Simulation summary

When Be7MgC4 [No. 215] is calculated with HSE06, the directional harmonic mean hole mass ⟨1/mh*⟩⁻¹ is 0.334 mₑ, the G_VRH is 153.1 GPa, the VRH Young's modulus is 361.8 GPa, the Mg2C–Be2C mixing energy (Fm-3m endmembers as reference) is 181.3 meV/atom, the Poisson's ratio (Voigt–Reuss–Hill average) is 0.181 and the speed of sound (longitudinal, polycrystalline) is 12.53 km/s.

We ran BLYP on Cu2CdO3 [No. 10] and found that its cell volume per atom is 12.8 Å³/atom.

We ran r2SCAN on a (100)-oriented surface of Cu2Ag5 [No. 12] (9.5 Å thin film) and found that its surface energy γ is 1.23 J m-2.

When C substituting for N (site 4 of 6) in Hf3Ta2NbN6 [P3m1] (1 in 24) is calculated with HSE06, the density of states within about 0.4 eV of the Fermi energy is 0.208 states/eV per atom.

When a sheet of AcSbOSe2 [P4/nmm] (2 layers) is calculated with r²SCAN+rVV10, the electron work function is 5.18 eV.

When a (10-10)-oriented surface of C14 Laves phase V2Ta (4.4 Å thin film) is calculated with r2SCAN, the surface energy γ is 3.03 J m-2.

When a (101)-oriented surface of MoTa6 [No. 139] (9.6 Å thin film) is calculated with HSE06, the electron work function is 3.68 eV.

When a Ga-for-Ni substitution (GaNi) in NiMg4O5 [No. 12] (1/5 substitution) is calculated with mBJ, the total spin moment ms of the cell is 7.006 μ_B and the largest local magnetic moment (spin contribution) is 1.635 μ_B.

We ran HSE06 on Ti2IrPtCu2Al2 [P-4m2] and found that its density of states within about 0.4 eV of the Fermi energy is 0.429 states/eV per atom.

When a neutral vacant Ni site (VNi) in NiMo2Ti3 [No. 123] (24-atom supercell, referenced to the pure elements) is calculated with r²SCAN+rVV10, the E_form is 2.36 eV.

When a (100)-oriented surface of Hg2MgTe3 [No. 36] (20.6 Å thin film) is calculated with HSE06, the average nearest-neighbor distance is 2.795 Å, the separation of the film's two opposite outermost atomic planes is 18.71 Å and the smallest interatomic separation is 2.743 Å.

We ran PBEsol on neutral interstitial B (B_i) in Co3CuY2Ge4 [No. 115] (30-atom supercell, referenced to the pure elements) and found that its E_form is 1.21 eV.

We ran PBEsol on InTi2S [No. 166] and found that its density of states within about 0.4 eV of the Fermi energy is 0.800 states/eV per atom, its G_VRH is 55.12 GPa, its VRH Young's modulus is 141.2 GPa, its c11 is 179.8 GPa, its c12 is 64.42 GPa and its c13 is 75.48 GPa.

We ran HSE06+D3(BJ) on a neutral Te-on-Ti antisite (TeTi) in MoTiSe3Te [No. 156] (24-atom supercell, referenced to the pure elements) (remark: doubtful: it includes the strain energy of another functional's geometry) and found that its E_form is 4.55 eV.

We ran PBEsol on Nb4NiAs [P4/mcc] and found that its density of states within about 0.4 eV of the Fermi energy is 0.873 states/eV per atom.

We ran r²SCAN+SOC on a neutral Ag-on-Cu antisite (AgCu) (next to 12 Cu) in Cu3Ag4 [No. 166] (28-atom supercell) and found that its density of states within about 0.4 eV of the Fermi energy is 0.262 states/eV per atom.

We ran HSE06 on Au3ScO6 [No. 2] (remark: doubtful) and found that its formation enthalpy is -0.93 eV atom⁻¹.

We ran r2SCAN on CuPt2Y [No. 139] and found that its density of states within about 0.2 eV of the Fermi energy is 0.300 states/eV per atom and its mean Fermi velocity ⟨vF⟩ is 7.012 10⁵ m/s.

When a neutral vacant Zn site (VZn) (site 1 of 4) in ordered Mg0.125Zn0.875O [No. 5] (32-atom supercell) is calculated with DD-PBE0, the total spin moment ms of the cell is 2 μ_B and the largest local magnetic moment (spin contribution) is 0.556 μ_B.

We ran HSE06 on NiCo4Si10 [No. 139] and found that its density of states within about 0.4 eV of the Fermi energy is 0.220 states/eV per atom.

We ran MGGAC on Sn substituting for Se in alpha-GeSe [Pnma] (1 in 16) and found that its calculated widest DOS gap near the Fermi level EF is 0.311 eV and its calculated gap between the highest occupied and lowest unoccupied levels is 0.311 eV. When undoped GeSe (Pnma) is measured, the band gap is 1.08 eV (indirect).

When a (110)-oriented surface of AlZnCuPd [No. 216] (6.3 Å thin film) is calculated with HSE06 (remark: doubtful: the k-mesh, or the interpolation on it, may be too coarse), the density of states within about 0.2 eV of the Fermi energy is 0.278 states/eV per atom.

When Mo2LaSi2C [No. 123] is calculated with PET-OMat-S (machine-learned potential), the cell volume per atom is 16.4 Å³/atom.

We ran HSE06 on Au substituting for Si (6-fold site) in BaSi4O9 [P-6c2] (1 in 8) and found that its calculated widest DOS gap near the Fermi level EF is 2.266 eV, its calculated gap between the highest occupied and lowest unoccupied levels is 2.257 eV, its total spin moment ms of the cell is 1 μ_B and its largest local magnetic moment (spin contribution) is 0.428 μ_B.